Simulation summary

## amorphous 1:2:1 indium-gallium-zinc oxide, H atom (of a hydroxyl; nearest O at 0.983 and 1.79 Å; its O has Zn at 2.06 Å (which has 4 O), In at 2.20 Å (6 O), In at 2.32 Å (6 O)) at interstitial H (charge +1; as a hydroxyl; nearest metals Zn at 2.4 Å, Ga at 2.4 Å, In at 2.6 Å, In at 2.6 Å and In at 2.7 Å)
LAK on r²SCAN geometries results
remark: such values missed their lab check, which had only other elements; a learned potential made the glass
quadrupole coupling C_Q of ²H: 0.234 MHz
field-gradient asymmetry η: 0.02

## rutile tin dioxide (space group P4<sub>2</sub>/mnm), zinc-zinc pair (Zn<sub>Sn</sub>–Zn<sub>Sn</sub>), charge -3, spin 1/2, about Cs symmetry, nucleus: Sn with 6 O at 2.05 to 2.07 Å, 4.81 Å from the atom with the most spin, mean of 2 alike
r²SCAN on HSE06 geometries results
net spin on the atom (in its Voronoi cell): 0.000 electrons

## amorphous 1:3:6 indium-gallium-zinc oxide, 10 O atoms (those within 4 Å of the defect) at interstitial H (charge -1; as H on metal; nearest metals Zn at 1.6 Å, Zn at 1.9 Å, Zn at 2.7 Å, Ga at 2.9 Å and Zn at 3.3 Å)
r²SCAN results
remark: not checked against measurements; a learned potential made the glass; usually not the lowest form at this charge; includes a lasting rearrangement of the glass; without the cell's charged background, about 0.2 eV higher per unit of positive charge
mean initial-state O 1s binding-energy shift (relative to the same atoms without the defect): -0.12 eV

## amorphous 2:3:1 indium-gallium-zinc oxide, Ga atom (neighbours O at 1.84, 1.86 and 1.93 Å; H at 1.58 Å; nearest metal In at 2.90 Å; 1.58 Å from the defect) at an O vacancy with one H 6.0 Å away (charge -1; as H on metal; the missing O was bonded to 1 In and 2 Ga; the metals nearest to the vacant site are In at 2.0 Å, Zn at 2.3 Å, Ga at 2.5 Å, Ga at 3.0 Å and In at 3.1 Å)
LAK ΔSCF on r²SCAN geometries results
remark: not checked against measurements; a learned potential made the glass; it may ionize in a larger cell; metals trap two of the electrons, and in HSE06 such forms are almost never as stable as charge +1; without the cell's charged background, about 0.2 eV higher per unit of positive charge
core-level Ga 2p binding-energy shift (relative to its element's mean in the defect-free film): 0.15 eV

## a shorted capacitor of polar (Pca21) Hf0.5Zr0.5O2 (001) between W(110) electrodes, 8 cation planes thick, ordered alloy, bcc W strained to fit the film, abrupt single-domain model, polarization counted from cubic fluorite, polarized from bottom to top, with one added O atom between cation planes 2 and 3 from the bottom, one per 79 Å², neutral cell
r²SCAN+rVV10 results
remark: not checked against measurements; the added atom left the layer that it was put in
distance from the added O to the nearest Zr (after relaxation): 2.07 Å
distance from the added O to the nearest O (after relaxation): 2.25 Å
distance from the added O to the nearest Hf (after relaxation): 2.04 Å

## bare monoclinic ZrO2(-111), O atom (bonded to C; 5.3 Å above the adsorbate-free surface's top heavy atom) of intact adsorbed W(CO)6, coverage 0.75 per nm²
PBEsol ΔSCF on r²SCAN+rVV10 geometries results
remark: its lab check passed, but had no case like this
core-level O 1s binding energy (from the vacuum level of the adsorbate-free surface, calibrated to one measured line): 537.74 eV
core-level O 1s binding-energy shift (relative to the substrate's own line): 2.41 eV

## uncovered (111) face of iridium, band of the Ir-F stretch of F bonded to Ir (one mode per cell) at the reacting site after the step MoF6 → MoF5* + F*, simulation cell of 1.0 nm²
r²SCAN+rVV10 results
remark: such values missed their lab check in r2SCAN+rVV10; the product may have lower forms
harmonic wavenumber: 553 cm-1

## elementary step AlCl₃* → AlCl₂* + Cl* on the Al termination of Al₃Ta(110) at 7.2 nm⁻² Br precoverage, 1.4 nm² cell
r²SCAN+rVV10//rev-vdW-DF2 results
remark: the same calculation in rev-vdW-DF2 missed its lab check on clean surfaces' barriers; the layer has a lower arrangement that the search missed; the surface itself rearranges; may include a further rebuilding of the surface; it binds differently on the clean surface
energy of the transition state less that on the clean surface, both relative to the gas: 1.47 eV

## amorphous indium-gallium oxide (3:1 In:Ga), O atom (bonded to 3 In; 3.87 Å from the defect) at an O vacancy (charge +2; the missing O was bonded to 3 In and 1 Ga; nearest metals In at 2.0 Å, In at 2.0 Å, Ga at 2.2 Å, In at 2.6 Å and Ga at 3.7 Å)
HSE06 on r²SCAN geometries results
remark: such values missed their lab check; a learned potential made the glass
quadrupole coupling C_Q of ¹⁷O: 5.22 MHz

## beta-gallium(III) oxide (space group C2/m), tin-carbon pair (Sn<sub>Ga</sub>–C<sub>O</sub>), charge 0, spin 1/2, on the Ga site with 6 O at a mean 2.00 Å and the O site with 3 Ga at a mean 1.87 Å, about Cs symmetry, nucleus: Sn with 1 C at 2.01 Å and 5 O at 2.05 to 2.18 Å, part of the defect, 2.01 Å from the atom with the most spin
PBEsol on HSE06 geometries results
remark: this charge is never the stable one; the isotropic part lacks core polarization
isotropic ¹¹⁹Sn hyperfine coupling a: 650 MHz
axial ¹¹⁹Sn hyperfine coupling b (A∥ = a + 2b): -20.6 MHz

## nitrogen substituting for oxygen near the interface of amorphous Al<sub>2</sub>O<sub>3</sub> on amorphous InGaZnO<sub>4</sub>, distance from interface 1 into the amorphous InGaZnO<sub>4</sub>: 6.5 Å
r²SCAN results
remark: one site in one model; one charge is only metastable; the glass itself may hold the carrier; includes a wider rearrangement of the stack; a lower state of another sort isn't counted; an unsure charge correction; its depth differs with its charge; the same calculation in HSE06 missed its lab check
transition level above valence band of amorphous InGaZnO4 (+6/+5): -0.61 eV

## reaction AlH(CH3)2* → AlH(CH3)* + CH3* on Al-terminated γ-TiAl(110) precovered with 4.4 N(CH3)2 per nm², A = 1.37 nm²
optB88-vdW//rev-vdW-DF2 results
remark: the same calculation in rev-vdW-DF2 missed its lab check on clean surfaces' barriers; the layer rearranges into a higher form than its reference, and a lower one may exist; an adsorbed state may be short-lived; only an estimate, as no saddle converged; further bonds break past the saddle
activation barrier from the adsorbed reactant: 0.64 eV

## ditantalum nitride (space group P-3m1)
PBEsol + non-self-consistent spin-orbit coupling on rescaled r²SCAN geometries results
remark: not checked against measurements
bulk ballistic conductance per area at 300 K (along [11-20]): 0.655 ×10¹⁵ S/m²

## rhombohedral perovskite LAO, palladium-for-lanthanum substitution (Pd<sub>La</sub>)
r²SCAN results
Bader charge of the Pd atom (defect charge +1): 1.35 e
Bader charge of the Pd atom (defect charge 0): 1.16 e
Bader charge of the Pd atom (defect charge -1): 0.96 e
Bader charge of the Pd atom (defect charge -2): 0.61 e
Bader charge of the Pd atom (defect charge -3): 0.11 e

## InP (space group F-43m), ordered alloy with N on 1 of 8 P sites, neutral In8P7N cell of symmetry F-43m, in tension along [111], other stresses relaxed
r²SCAN results
transverse strain (along [1-10], at 1% tensile strain): -0.2 %
transverse strain (along [1-10], at 2.5% tensile strain): -0.6 %
transverse strain (along [1-10], at 5% tensile strain): -1.0 %
transverse strain (along [1-10], at 7.5% tensile strain): -1.5 %
transverse strain (along [1-10], at 8.8% tensile strain): -1.6 %
transverse strain (along [1-10], at 10% tensile strain): -1.7 %

## silicon (space group Fd-3m) substitutionally doped with oxygen to 7.7×10²⁰ atoms/cm³ (1.56 atomic percent), periodic doping, neutral dopants in a C<sub>2v</sub> configuration, cell held at the pristine r2SCAN size and shape, no spin-orbit interaction
LAK on r²SCAN geometries results
remark: not checked against measurements
band velocity relative to the undoped band's (corrected for the array's band folding, conduction band, at the level that one electron per dopant would reach): 0.91
spectral weight kept by the unfolded band (conduction band, at the level that one electron per dopant would reach): 74 %
share of the band on O (conduction band, at the level that one electron per dopant would reach): 1.4 %
share of the band on the replaced atom before doping (conduction band, at the level that one electron per dopant would reach): 1.6 %

## a free-standing (010) film of 6 cation layers cut from polar orthorhombic (Pca21) Hf0.5Zr0.5O2, polar axis c, Hf and Zr in alternate planes, 2×1 cell, bare, doped with 1 Si for Hf per 53 Å² cell, dopants in the second cation layer
one-shot HSE06 on r²SCAN+rVV10 orbitals and geometries results
remark: the same calculation in r2SCAN+rVV10 missed its lab check
segregation energy from the film's middle (negative if favorable): -1.002 eV per Si

## Mo2C (space group Pbcn), interstitial F, under 1 bar of F2, if no compound forms
PBEsol on rescaled r²SCAN geometries results
remark: not checked against measurements
log10 of the solubility in F atoms per host atom (100 °C): -16.1
log10 of the solubility in F atoms per host atom (400 °C): -10.8
log10 of the solubility in F atoms per host atom (800 °C): -8.3

## amorphous In-Zn oxide (In:Zn = 1:5), O atom (bonded to 4 Zn; 3.32 Å from the defect) at an O vacancy holding one H (charge +1; as H on metal; the missing O was bonded to 4 Zn; nearest metals Zn at 1.9 Å, Zn at 1.9 Å, Zn at 2.1 Å, Zn at 2.6 Å and Zn at 3.2 Å)
r²SCAN results
remark: not checked against measurements; a learned potential made the glass; without the cell's charged background, about 0.2 eV higher per unit of positive charge; with the core hole its sign may differ
initial-state O 1s binding-energy shift (relative to its element's mean in the defect-free film): 0.04 eV
initial-state O 1s binding-energy shift (relative to the same atom without the defect): 0.04 eV

## ZrN (space group Fm-3m), in tension along [221], other stresses relaxed
r²SCAN results
true tensile stress (at 1% tensile strain): 3.39 GPa
true tensile stress (at 2.5% tensile strain): 8.39 GPa
true tensile stress (at 5% tensile strain): 16.4 GPa
true tensile stress (at 7.5% tensile strain): 23.8 GPa
true tensile stress (at 10% tensile strain): 30.6 GPa
true tensile stress (at 12.5% tensile strain): 36.6 GPa

## the reaction SiH3SiHSiH3* → SiH3SiH* + SiH3* on Si-terminated Mo5Si3(110)
harmonic transition-state theory on rev-vdW-DF2 results
remark: this method missed its lab check on barriers
log10 of the forward rate constant in s⁻¹ (200 °C): 8.6
log10 of the forward rate constant in s⁻¹ (300 °C): 9.3
log10 of the forward rate constant in s⁻¹ (400 °C): 9.8
log10 of the backward rate constant in s⁻¹ (300 °C, per site at unit coverages): 2.0

## first transition state (TS1) in the aqueous reaction of H2O with Si(OH)<sub>2</sub>F-OSiH<sub>3</sub> (SiO<sub>2</sub> model cluster, Si-O bond cleavage), no further explicit waters, etchant at 1 mol/L, associative path; at this point: Si-O forms
ωB97M-V/SMD//B3LYP-D4 results
Si-O Wiberg bond order (bond to the leaving group): 0.72
intrinsic atomic orbital charge on the central Si: 1.97 e
intrinsic atomic orbital charge on the leaving O: -1.02 e
Si-O Wiberg bond order (forming bond): 0.18

## aqueous [Pt(C2H3N3)2(H2O)2]²⁺, square planar, singlet, ligand bound by 2 ring N, protonated at ring N ×2; ligand, in any protonation state: 1,2,4-triazole
B3LYP-D4/C-PCM with no outer waters results
shortest bond length from Pt to the ligand's ring N: 1.988 Å
longest bond length from Pt to the ligand's ring N: 1.998 Å
bond length from Pt to water: 2.080 Å

## low quartz (silica), sulfur-sulfur pair (S<sub>O</sub>–S<sub>O</sub>), charge +1, spin 1/2, about C2 symmetry, nucleus: S with 2 Si at 2.13 to 2.15 Å, part of the defect and with the most spin, mean of 2 alike
DD-PBE0 on HSE06 geometries results
quadrupole coupling eQVzz/h of ³³S: 15.8 MHz
net spin on the atom (in its Voronoi cell): 0.450 electrons

## amorphous 4:1:1 indium-gallium-zinc oxide, H atom (neighbours In at 2.01 Å (which has 5 O), In at 2.02 Å (4 O), In at 2.41 Å (5 O); nearest O at 2.80 and 2.81 Å) at an O vacancy holding one H (charge -1; as H on metal; the missing O was bonded to 3 In; nearest metals In at 2.0 Å, In at 2.1 Å, In at 2.3 Å, In at 3.1 Å and In at 3.3 Å)
HSE06 on r²SCAN geometries results
remark: such values missed their lab check, which had only other elements; a learned potential made the glass; metals trap two of the electrons, and in HSE06 such forms are almost never as stable as charge +1; includes a lasting rearrangement of the glass
quadrupole coupling C_Q of ²H: 0.042 MHz
field-gradient asymmetry η: 0.43

## hydroxylated wurtzite ZnO(0001), with 5.6 bridging OH per nm², surface Zn atom (bonded to 3 O, and to O of the adsorbate; 1.3 Å below the adsorbate-free surface's top heavy atom) beside the adsorbed product of the step O-H* + Sn(OMe)4 → O-Sn(OMe)3* + MeOH, coverage 0.92 per nm²
HSE06 ΔSCF on r²SCAN+rVV10 geometries results
remark: its lab check passed, but had no case like this; the slab has an unscreened polarization field; the slab's own field lowers the top's lines by roughly 0.2 eV against the substrate's; its calibration, in a metal, may not carry over; the product may have lower forms
core-level Zn 2p3/2 binding energy (from the vacuum level of the adsorbate-free surface, calibrated to one measured line): 1024.44 eV

## bare Ge(100) surface with buckled (asymmetric) dimers ordered p(2×2), reaction ZrCp(NMe2)3 → Zr(C5H5)(NMe2)2* + NMe2* (dissociative adsorption), surface supercell of 1.28 nm²
rev-vdW-DF2//r²SCAN+rVV10 results
remark: r2SCAN+rVV10 missed its lab check on barriers; a higher saddle may lie on the way; the saddle covers only a later part of the step
activation barrier (from the start of the path): 0.04 eV
transition-state energy (relative to the separated reactants): -1.38 eV
overall barrier (largest rise from any state to a later one): 0.04 eV

## aluminum arsenide (space group F-43m), lattice As atom given an initial recoil energy, E<sub>PKA</sub> = 14.3 eV, one run, T = 0 K, 144 atoms, CN = 4 (Al), initial velocity along [1 0.08 0.09], 55° off the PKA→bonded neighbor vector, impact parameter b = 1.5 Å to Al 4.5 Å ahead
r²SCAN results
remark: not checked against measurements
potential energy over the perfect crystal's (at the trajectory's highest frame): 11.63 eV

## gaseous SiCl2(PMe3), name: dichloro(trimethylphosphine)silicon
binary-encounter-Bethe (BEB) theory on G0W0 levels//ωB97X-D3(BJ) results
remark: this method missed its lab check
peak total electron-impact ionization cross section: 24.4 Å²

## single gas-phase pair of neutral Os and Tl atoms, vs. E<sub>cm</sub>, classical scattering on the repulsive part of V(r), lowest state found
scalar-relativistic LDA results
remark: not checked against measurements
momentum-transfer cross section (at 100 eV): 5.85 Å²
momentum-transfer cross section (at 300 eV): 3.89 Å²
momentum-transfer cross section (at 1000 eV): 2.31 Å²
momentum-transfer cross section (at 3000 eV): 1.35 Å²

## β-Si3N4(0001) with 6.0 NH2 and 6.0 NH per nm², reaction N-AlCl2* + NH3 + NH3 → N-AlCl(NH2)* + NH3·HCl (co-reactant's ligand exchange; following N-H* + AlCl3 → N-AlCl2* + HCl; the grafted Al is bonded to one N and two NH2 of the surface), 1.50 nm² cell
RPBE//r²SCAN+rVV10 results
remark: not checked against measurements
co-adsorption energy of both molecules before reaction (negative if bound): -0.11 eV

## gas-phase protolysis SiH(CH3)3 + CH3C(O)OH → SiH(CH3)2(OC(CH3)(O)) + CH4
PBE0-D3(BJ)//ωB97X-D3(BJ) results
reaction enthalpy at 298 K: -94.8 kJ/mol